DFT results

When rhombohedral Cd1 In1 Sb1 Se1(11-20) surface (space group R3m) (t_film = 13.4 Å) is calculated with r²SCAN, the surface energy per unit area is 0.35 J/m^2.